Simulation summary

rev-vdW-DF2 on r2SCAN+rVV10 geometries predicts that one Nb atom on free-standing monolayer h-BN with a single B vacancy whose 3 rim atoms are replaced by O (remark: the same calculation in r2SCAN+rVV10 missed its lab check) has a binding energy at the most stable site, relative to the free atom (positive = bound) of 1.84 eV, a transition-state energy for penetration relative to the free atom of -0.15 eV, a ΔE at the most stable site, relative to an adatom on the defect-free sheet of -0.81 eV and an energy at the through-sheet saddle point with respect to an adatom on the defect-free sheet of 0.89 eV.

one-shot HSE06 on r2SCAN+rVV10 orbitals and geometries predicts that a polar o-phase (Pca21) HfO2 (001) film with 6 layers of metal ions and vacuum on both sides (biaxially strained by -3%, positive and negative faces capped with OH⁻ and H⁺ respectively, 1 of each per 25 Å² cell, polar axis [001]) (remark: not checked against measurements; rough, as the bare film leaves this phase) has a total-energy change per pair of compensating surface charges, relative to the bare film, with H2O consumed (negative if favored) of -0.451 eV.

HSE06-D3(BJ)//r2SCAN+rVV10 with a CCSD(T) cluster correction gives the etch step (*O)SiCl3 + HCl(g) + H2O(g) → *OH + H2O(g) + SiCl4(g) (HCl breaking the last Si-O back bond, with H2O as the proton's relay; once the site has reacted with 1 HCl) on α-quartz SiO2(0001) with a silanol number of 9.7 OH/nm² (all geminal) (A_cell = 1.44 nm²) (remark: not checked against measurements; a lower adsorbed state, with the proton already passed, may exist) a co-adsorption energy of the two reactant molecules (negative if bound) of -0.77 eV.

r2SCAN meta-GGA gives cleavage on the (001) plane of gallium oxide (Ga2O3) (C2/m, monoclinic) (β-Ga₂O₃ prototype, setting b < c < a, β = 104°, O/O terminations, atomic plane spacing of 0.71 Å at the cut) (remark: not checked against measurements; may depend on the slab's thickness) an ideal work of separation to form two surfaces relaxed with (1×1) periodicity of 2.72 J/m^2.

HSE06 hybrid DFT predicts that V_O + N near the interface of a-Al2O3 on a-InGa3Zn2O8 (d_int = 0.4 Å (in a-Al2O3, from interface #2)) (remark: one site in one model; this method missed its lab check) has an isotropic N-14 hyperfine coupling constant of the atom with the largest spin density, charge state +3 of 21.1 MHz.

CCSD(T)//ωB97X-D3(BJ) gives the process SiI(g) + e⁻ → Si(g) + I⁺(g) + 2e⁻ (remark: not checked against measurements) a thermochemical threshold Eth(0 K) of 13.21 eV.

HSE06 hybrid DFT gives a Si vacancy with added 4 H near the interface of nitrided SiO2 on 4H-SiC(11-20) (depth 2.2 Å in 4H-SiC, interface 1) (remark: one site in one model; the defect moves or rebonds away from this site; includes a wider rearrangement of the stack; not checked against measurements) a binding energy (positive if bound) relative to 4 separate atoms of interstitial H 6.8 Å into the 4H-SiC (Fermi level at mid-gap of 4H-SiC) of 15.35 eV.

rev-vdW-DF2 gives dissociation of adsorbed SiH2CH2CHCH2 into SiHCH2CHCH2* and H* on Si-terminated CoSi2(111) a TS Si···H distance (bond cleavage) of 2.19 Å, a magnitude of the TS imaginary frequency with the slab atoms held fixed of 195 cm⁻¹, a net Bader charge of the adsorbate at the transition state of -1.06 e and a ZPVE correction to the forward barrier height of -0.06 eV.

r2SCAN+rVV10 predicts that the reaction [C2H3O2]* + HfCp(NMe2)3 → NMe2* + [C2H3O2]Hf(C5H5)(NMe2)2 (HfCp(NMe2)3 = (cyclopentadienyl)tris(dimethylamido)hafnium) at a full inhibitor layer of acetic acid (bound by AcOH + NH2* → C2H3O2* + NH3; 4.3 per nm²), less one molecule per cell, on non-crystalline Si3N4 with 4.3 surface NH2 and 4.3 surface NH per square nanometer (in-plane cell area 1.16 nm²) (remark: not checked against measurements; its edge-sharing tetrahedra may be unusually reactive; one patch of a glass that a learned potential made; the slab has a lower form) has a ΔE, separated reactants → adsorbed products of -0.82 eV.

optB86b-vdW predicts that a bilayer of H-WSTe (S-W-Te from the bottom) on MoSe2 in AbA BaB stacking (sites lettered from the bottom, anions in capitals, strained to a common lattice) (remark: not checked against measurements) has a valence band maximum with respect to the top-surface vacuum level of -3.881 eV and a conduction-band minimum (CBM) measured from the upper-surface vacuum level of -3.226 eV.

RPBE-D3//r2SCAN+rVV10 gives ZnMe2 adsorbed on amorphous InGaZnO4 with 6.9 OH per nm² (adsorbed as the whole molecule, 0.86 per square nanometre) (remark: not checked against measurements; one small patch, and a learned potential made the glass; the surface is metastable, as it has a lower form) an E_slab+ads − E_slab − E_ads,free of -0.76 eV.

rev-vdW-DF2 predicts that one Pt solute atom at a substitutional site 1.9 Å under the FM Co(0001) surface (remark: this method missed its lab check on pure metals) has a Pt_Co defect formation energy (μ_Pt from solid Pt, μ_Co from ferromagnetic bulk Co) of 0.07 eV and a segregation energy ΔE_seg referenced to a like site 4.0 Å beneath the surface (negative values favour this site) of 0.15 eV.

r2SCAN+rVV10//rev-vdW-DF2 predicts that MoCl5 on CH3-precovered Mo(110) (7.1 CH3/nm²) (slab cell with a surface area of 1.12 nm²) (remark: the same calculation in rev-vdW-DF2 missed its lab check on clean surfaces; the layer rearranges into a higher form than its reference, and a lower one may exist; an adsorbed state may be short-lived; it may split as it lands) has a change in adsorbate binding energy from the clean surface (positive = weakened, negative = strengthened) of 4.51 eV.

r2SCAN ΔSCF on r2SCAN+rVV10 geometries gives a Zn atom (bonded to 2 Cl, and to 2 O of the surface) of intact adsorbed ZnCl2 on hydroxylated α-Al2O3(0001) surface with 15.3 bridging OH groups per nm² (surface concentration Γ = 0.73 nm⁻²) (remark: its lab check passed, but had no case like this; its calibration, in a metal, may not carry over) a Zn 2p3/2 binding energy (referenced to the vacuum level of the adsorbate-free surface, calibrated to one measured line) of 1026.22 eV.

HSE06 hybrid DFT gives a silicon interstitial defect in zirconia (ZrO2) (Pca2_1, orthorhombic) (remark: a lower state may be missing; a charge may not be stable; this method missed its lab check on levels) an E_ZPL (hole capture, initial charge +1) of 4.29 eV, a dFC (hole capture, initial charge state +1) of 0.64 eV, a PL peak position for radiative hole capture by the +1 charge state of 3.65 eV and a full width at half maximum of the emission band at 300 K for hole capture at charge +1 of 0.54 eV.

RPBE//rev-vdW-DF2 predicts that AlH(N(CH3)2)* → AlH* + N(CH3)2* on Al/Ir-terminated IrAl(110) (remark: a bond is so stretched that an adsorbate may be little more than its pieces; the barrier may be far too high, as the path may not begin at the reactant's lowest pose) has a forward barrier Ea,fwd, referenced to the adsorbed reactant of 1.67 eV.